Computed values

Formula  Symmetry  System  Theory  Result  experiment
cubic MnAuGe  F-43m, #216  -  r2SCAN  theoretical density 9.47 g/cm^3; formation energy with respect to competing phases 81 meV atom⁻¹; energy of cohesion 3.66 eV atom⁻¹; DOS at the Fermi level 0.27 per eV per atom  -
orthorhombic Ni2OF3  Amm2, #38  -  r2SCAN+U  theoretical density 4.79 g/cm^3  -
orthorhombic Cs2HfTe3  Cmcm, #63  -  PBE  theoretical density 4.91 g/cm^3; energy of cohesion 3.55 eV atom⁻¹  -
Pb3Ti4F18  R-3  -  r2SCAN  theoretical density 5.05 g/cm^3; formation energy with respect to competing phases 69 meV atom⁻¹; energy of cohesion 4.92 eV atom⁻¹  -
orthorhombic HfCoH3  Cmcm, #63  -  r2SCAN  theoretical density 10.36 g/cm^3; formation energy with respect to competing phases -79 meV atom⁻¹; energy of cohesion 4.02 eV atom⁻¹; DOS at the Fermi level 0.29 per eV per atom  -
rhombohedral K3SbSe4  R3c, #161  -  r2SCAN+rVV10  theoretical density 3.66 g/cm^3; formation energy with respect to competing phases -30 meV atom⁻¹; energy of cohesion 3.07 eV atom⁻¹  -
hexagonal Na5Pd3Pb4  P-62m, #189  -  r2SCAN  theoretical density 7.07 g/cm^3; energy of cohesion 2.70 eV atom⁻¹; DOS at the Fermi level 0.393 per eV per atom  -
orthorhombic NbPtBe  Pnma, #62  -  r2SCAN  theoretical density 12.09 g/cm^3; formation energy with respect to competing phases -22 meV atom⁻¹; energy of cohesion 5.97 eV atom⁻¹; DOS at the Fermi level 0.62 per eV per atom  -
monoclinic Li21Co11O32  C2, #5  -  r2SCAN+U  theoretical density 4.24 g/cm^3; formation energy with respect to competing phases 18 meV atom⁻¹  -
orthorhombic FeSbO4  Pnc2, #30  -  r2SCAN+rVV10  theoretical density 6.20 g/cm^3; formation energy with respect to competing phases -71 meV atom⁻¹; energy of cohesion 4.85 eV atom⁻¹  FeSbO4 (rutile, P42/mnm): density = 6 g/cm³ (powder)
MnFeF6  P21/c  -  r2SCAN+U  theoretical density 3.62 g/cm^3  -
tetragonal Rb5Mn3F14  I4/mmm, #139  -  r2SCAN+U  theoretical density 3.68 g/cm^3; formation energy with respect to competing phases 33 meV atom⁻¹  -
ScI3  R-3  -  r2SCAN+D4  theoretical density 4.55 g/cm^3  density = 4.65 g/cm³
monoclinic Sc5Ga3  C2/m, #12  -  r2SCAN  theoretical density 4.31 g/cm^3; formation energy with respect to competing phases 9 meV atom⁻¹; energy of cohesion 4.18 eV atom⁻¹; DOS at the Fermi level 0.79 per eV per atom  -
monoclinic KLaPt2S6  C2/m, #12  -  r2SCAN  theoretical density 4.64 g/cm^3; formation energy with respect to competing phases 112 meV atom⁻¹; energy of cohesion 4.43 eV atom⁻¹  -
orthorhombic Y2Se3  Pnma, #62  without spin polarization  r2SCAN  theoretical density 5.58 g/cm^3; energy of cohesion 5.33 eV atom⁻¹  Y2Se3 (Fddd): density = 5.13 g/cm³